{"compound": "RhCo11", "space_group": "No. 25", "system": "under 5 GPa pressure", "method": "PET-OMat-S (machine-learned potential)", "volume per atom [A^3/atom]": 10}
{"compound": "GeSi2", "space_group": "No. 8", "method": "PBE", "volume per atom [A^3/atom]": 21}